HSEsol+SOC run on CuSn4 [P4/nbm], (100) surface, 12.6 Å film (remark: doubtful: the cells may differ in a second way, such as a distortion that only some of them made, so their differences needn't come from the stated change) finished: work function φ = 4.2 eV
DFT-LDA run on AlFe2Hf [P4/mmm], Zr incorporated on the Hf sublattice, 25% Zr substitution finished: electronic density of states near the Fermi level (within about 0.4 eV) = 1.125 states/eV per atom, spin polarisation near the Fermi level = -28.65 %, net spin magnetisation per cell = 2.258 μB, largest atomic spin magnetic moment = 0.332 μB
HSE run on Mo10W(1 0 0) slab [C2/m], t_film = 4.8 Å finished: calculated electronic band gap = 0.0 eV
HSE run on Cu2Pt2Co(11-20) slab [R3m], t_film = 4.0 Å (remark: doubtful: it includes the strain energy of another functional's geometry) finished: E_surf = 1.8 J m-2